formula  case  theory  remark  result
thermal atomic layer deposition of iridium on the Ir(211) surface from IrCp(C2H4)2 followed by CH3OH  doses: 10 Pa for 2 s then 100 Pa for 10 s, with 5 s purges  a mean-field microkinetic model on optB88-vdW//rev-vdW-DF2 (worse than guessing on published processes)  this model missed its lab check; every site acts as a step edge in the model; the precursor already loosens a ligand as it lands; the model has no sink for the precursor's carbon, so any that stays limits growth; no growth of Ir, with solid C favoured; that may be false, as this functional puts deposition too far uphill  net Ir growth per cycle (100 °C) 0.00 atoms/nm²; net Ir growth per cycle (200 °C) 0.00 atoms/nm²; net Ir growth per cycle (300 °C) 0.00 atoms/nm²; net Ir growth per cycle (400 °C) 0.0074 atoms/nm²
thermal IrSi ALD on IrSi(011) (Si termination, b < a < c) with IrH(PF3)4 precursor followed by SiH3N(CH3)2 co-reactant  doses: 10 Pa for 2 s then 100 Pa for 10 s, with 5 s purges  a mean-field microkinetic model on rev-vdW-DF2 (worse than guessing on published processes)  this model missed its lab check; growth from the precursor alone may be false; no growth of IrSi, with solid C favoured; that may be false, as this functional puts deposition too far uphill; not yet steady  net Ir growth per cycle (300 °C) 0.0070 atoms/nm²; net Si growth per cycle (300 °C) 0.012 atoms/nm²